First-principles data

the aqueous cleavage of the Si-N bond of Si(NH2)2(OH)-N(SiH3)2 (a cluster model of silicon nitride) by HF2⁻, 3 further explicit waters, etchant at 1 mol/L, associative path / PBE0-D3(BJ)/SMD//B3LYP-D4 (remark: this method missed its lab check) / Gibbs energy of the fourth transition state relative to the separated reactants (Si-N breaks, 25 °C) 47.4 kJ/mol / Gibbs energy of the product complex relative to the separated reactants (25 °C) -43.3 kJ/mol
Si–Sn bond cleavage in SiF3-SnH3 (a cluster model of SiGeSn) by OH⁻ in aqueous solution, 3 additional explicit water molecules, 1 M etchant, associative mechanism / DLPNO-CCSD(T)/CBS//B3LYP-D4 plus ωB97M-V/SMD solvation (remark: this method missed its lab check; in ωB97M-V/SMD it lies below a neighboring minimum, so is no barrier from that side) / Gibbs energy of the fourth transition state relative to the separated reactants (H transfer, 25 °C) -67.7 kJ/mol
SiO2 etching by aqueous OH⁻ plus N(CH3)4⁺ (cluster SiF3-OSiH3, Si-O bond broken), 3 more waters included explicitly, 1 mol dm⁻³ etchant with its components already associated, proceeds associatively / r²SCAN-D4/SMD//B3LYP-D4 (remark: this method missed its lab check) / Gibbs energy of the fourth transition state relative to the separated reactants (Si-O breaks, 25 °C) -20.2 kJ/mol / Gibbs energy of the product complex relative to the separated reactants (25 °C) -73.9 kJ/mol
aqueous cleavage of the Si-O bond of SiF3-OSO2OH (a cluster model of SiO2 in sulfuric acid) by F⁻, 3 additional explicit water molecules, 1 M etchant, associative mechanism / ωB97M-V/C-PCM//B3LYP-D4 (remark: this method missed its lab check) / Gibbs energy of the fourth transition state relative to the separated reactants (Si-O breaks, 25 °C) -104.5 kJ/mol / Gibbs energy of the product complex relative to the separated reactants (25 °C) -140.4 kJ/mol
Si–N bond cleavage by aqueous H2F3⁻ in the silicon nitride cluster model SiF3-N(SiH3)2, 3 additional explicit water molecules, 1 M etchant, associative mechanism / PBE0-D3(BJ)/SMD//B3LYP-D4 (remark: this method missed its lab check; no saddle was found, so a constrained structure stands in for it) / Gibbs energy of the fourth transition state relative to the separated reactants (Si-N breaks, 25 °C) -39.4 kJ/mol
Ge-N cleavage by aqueous OH⁻ etchant on surface-oxidized Ge nitride (surface cluster model Ge(OH)3-NHGe(OH)3), 3 additional explicit water molecules, 1 M etchant, associative mechanism / LC-ωPBE-D3(BJ)/SMD//B3LYP-D4 (remark: this method missed its lab check; in ωB97M-V/SMD it lies below a neighboring minimum, so is no barrier from that side) / Gibbs energy of the fourth transition state relative to the separated reactants (Ge-N breaks, 25 °C) 5.5 kJ/mol
acid attack by aqueous H3O⁺ that hydrolyzes the Si-O bond of the Si oxynitride model cluster Si(OSiH3)2(NH2)-OSiH3, 3 additional explicit water molecules, 1 M etchant, associative mechanism / ωB97M-V/C-PCM//B3LYP-D4 (remark: this method missed its lab check) / Gibbs energy of the fourth transition state relative to the separated reactants (Si-O breaks, 25 °C) 22.4 kJ/mol / Gibbs energy of the product complex relative to the separated reactants (25 °C) 7.6 kJ/mol
splitting of the silicon model compound SiH2(OH)-SiF3 at the Si-Si bond by the HF2⁻ anion in water, 3 additional explicit water molecules, 1 M etchant, associative mechanism / DLPNO-CCSD(T)/CBS//B3LYP-D4 plus ωB97M-V/SMD solvation (remark: this method missed its lab check; in ωB97M-V/SMD it lies below a neighboring minimum, so is no barrier from that side) / Gibbs energy of the fourth transition state relative to the separated reactants (H transfer, 25 °C) -0.4 kJ/mol
aqueous cleavage of the Si-N bond of SiF3-NHSiH3 (a cluster model of silicon nitride) by NH2OH (by its O), 3 additional explicit water molecules, 1 M etchant, associative mechanism / LC-ωPBE-D3(BJ)/SMD//B3LYP-D4 (remark: this method missed its lab check) / Gibbs energy of the fourth transition state relative to the separated reactants (H transfer, 25 °C) 6.7 kJ/mol / Gibbs energy of the fourth intermediate relative to the separated reactants (adduct, 25 °C) -20.6 kJ/mol / Gibbs energy of the fifth intermediate relative to the separated reactants (adduct, 25 °C) -46.8 kJ/mol / Gibbs energy of the sixth transition state relative to the separated reactants (Si-N breaks, 25 °C) -22.0 kJ/mol / Gibbs energy of the product complex relative to the separated reactants (25 °C) -42.9 kJ/mol
aqueous Si–O hydrolysis (cluster: SiF3-OSi(OH)3, model for: SiO2, reagent: H2O, assisting species: H2SO4), 3 more waters included explicitly, 1 mol dm⁻³ etchant with its components already associated, proceeds associatively / ωB97M-V/SMD//B3LYP-D4 (remark: this method missed its lab check; the vibrations don't confirm a saddle) / Gibbs energy of the fourth transition state relative to the separated reactants (Si-O breaks, 25 °C) 43.2 kJ/mol
the aqueous cleavage of the Si-O bond of SiF3-OSi(OH)3 (a cluster model of SiO2) by OH⁻ with N(CH3)4⁺, 3 further explicit waters, etchant at 1 mol/L, its parts already together, associative path / r²SCAN-D4/SMD//B3LYP-D4 (remark: this method missed its lab check; the vibrations don't confirm a saddle) / Gibbs energy of the fourth transition state relative to the separated reactants (Si-O breaks, 25 °C) -38.0 kJ/mol
aqueous cleavage of the Si-N bond of Si(NH2)2(OH)-NHSiH3 (a cluster model of silicon nitride) by H2O2 (keeping its O-O bond), 3 additional explicit water molecules, 1 M etchant, associative mechanism / LC-ωPBE-D3(BJ)/SMD//B3LYP-D4 (remark: this method missed its lab check) / Gibbs energy of the fourth transition state relative to the separated reactants (Si-N breaks, 25 °C) 39.3 kJ/mol / Gibbs energy of the product complex relative to the separated reactants (25 °C) -31.8 kJ/mol
Si(NH2)(OH)2-NH2 + H2O reaction in aqueous solution (Si–N cleavage, silicon nitride cluster model), 3 additional explicit water molecules, pure water, associative mechanism / LC-ωPBE-D3(BJ)/SMD//B3LYP-D4 (remark: this method missed its lab check) / Gibbs energy of the fourth transition state relative to the separated reactants (Si-N breaks, 25 °C) 3.4 kJ/mol / Gibbs energy of the product complex relative to the separated reactants (25 °C) -36.8 kJ/mol
the aqueous cleavage of the Si-O bond of SiF3-OSiH3 (a cluster model of SiO2) by water (helped by H2SO4), 3 further explicit waters, etchant at 1 mol/L, its parts already together, associative path / PBE0-D3(BJ)/SMD//B3LYP-D4 (remark: this method missed its lab check; no saddle was found, so a constrained structure stands in for it) / Gibbs energy of the fourth transition state relative to the separated reactants (Si-O breaks, 25 °C) 44.8 kJ/mol
Si-N bond-breaking reaction in wet etching of silicon nitride by aqueous H3PO4 plus H3O⁺ (cluster model SiF3-NHSiH3), 3 more waters included explicitly, 1 mol dm⁻³ etchant with its components already associated, proceeds associatively / PBE0-D3(BJ)/SMD//B3LYP-D4 (remark: this method missed its lab check) / Gibbs energy of the fourth transition state relative to the separated reactants (Si-N breaks and H transfer, 25 °C) 21.3 kJ/mol / Gibbs energy of the product complex relative to the separated reactants (25 °C) -42.3 kJ/mol
the aqueous cleavage of the Ge-N bond of Ge(OH)3-NHGeH3 (a cluster model of germanium oxynitride) by F⁻, 3 further explicit waters, etchant at 1 mol/L, associative path / PBE0-D3(BJ)/SMD//B3LYP-D4 (remark: this method missed its lab check) / Gibbs energy of the fourth transition state relative to the separated reactants (Ge-N breaks, 25 °C) 44.2 kJ/mol / Gibbs energy of the product complex relative to the separated reactants (25 °C) 11.5 kJ/mol